DFT results

1. (111) face of bare copper, ordered monolayer of the sulfonic acid C12H26O3S (R-SO3H → RSO3* + ½ H2, R = dodecyl): BEEF-vdW on rev-vdW-DF2 geometries (remark: this kind of calculation missed its lab check) surface coverage that minimizes the energy per molecule (out of 3.64, 4.55 and 5.21) 4.55 molecules/nm²